Computed values

In2S3 (indium sulfide) [I4_1/amd]
functional: vdW-DF3-opt2
ΔE_f: -0.7 eV atom⁻¹
lab value: formation enthalpy -85 kcal/mol (298 K)

TiV5 intermetallic [C2/m], (110) face, t_film = 14.5 Å
functional: HSEsol
workfunction: 3.9 eV